## purple plague (Al$_{2}$Au) (Fm$\bar{3}$m, cubic)
PET-OMat-S (machine-learned potential) results
polycrystalline longitudinal elastic wave velocity v$_{l}$: 3.329 km/s
v$_{t}$ (polycrystal): 0.658 km/s
θ$_{D}$ from the mean sound velocity: 84.75 K
observed: Debye temperature 297 K (CaF2 type, calorimetric, from 1.4-4.2 K heat capacity, low-temperature calorimetry)

## As$_{2}$Ga$_{3}$N (P3m1, trigonal)
DFT-PBE results
frequency of the lowest Γ-point optical mode (negative values denote imaginary frequencies): 54.15 1/cm

## BaAlGe (P-6m2), +1.5% biaxial strain in the (0001) plane
PBE+D3(BJ) results
electronic density of states near the Fermi level (within about 0.2 eV): 0.542 states/eV per atom
average v$_{F}$: 4.589 10⁵ m/s
elastic strain energy: 4.543 meV/atom
average in-plane stress (tensile positive): 1.686 GPa

## Cr$_{2}$MoN$_{4}$Zr (P3m1, trigonal), P3m1 configuration, 12% heteroatomic pairs
DFT (LDA) results
remark: not the ground state
electronic density of states near the Fermi level (within about 0.4 eV): 0.582 states/eV per atom
largest local magnetic moment (spin contribution): 0.000 Bohr magnetons

## Ni2Ga3 (P-3m1)
LDA (VWN) results
computed band gap: 0.0 eV

## ordered Mg$_{0.25}$Zn$_{0.75}$O (I$\bar{4}$2m, tetragonal), (001) biaxial strain, ε = +1.2%
AM05 results
elastic strain energy: 1.119 meV/atom
average in-plane stress (tensile positive): 1.053 GPa

## BiMn2ScO6 (R3), -0.8% biaxial strain in the (0001) plane
LDA+U results
average volume per atom: 11 A^3/atom

## HfMoO$_{5}$ (Pm, monoclinic), -3% axial strain in the [100] direction
GW (G0W0@PBE) results
computed min. direct gap: 1.797 eV